Computed values

At the r²SCAN level, Ni2RhIr [Pmm2] shows a magnitude of the Rh spin magnetic moment with spin-orbit coupling of 0.25 μB and a magnitude of the Ir spin magnetic moment with spin-orbit coupling of 0.15 μB.